First-principles data

Q: What does TM give for a (110)-oriented TaCu2Al surface (P4/mmm) (film thickness 8.1 Å) (remark: doubtful: it includes the strain energy of another functional's geometry)?
A: The surface energy is 2.25 J/m2.

Q: What does rev-vdW-DF2 give for the (100) surface of LaIr2GaGe (P4/nmm) (12.6 Å film) (remark: doubtful: it includes the strain energy of another functional's geometry)?
A: The surface energy is 1.50 J/m2.

Task: estimate the GAM result for the (10-11) surface of ThSi2 (P6/mmm) (10.7 Å film).
Answer: surface energy 1.09 J/m2

Task: estimate the HSE result for the (100) surface plane of Sc2Te3 (scandium(III) telluride) (Fddd) (film thickness 4.1 Å).
Answer: surface energy 0.55 J/m2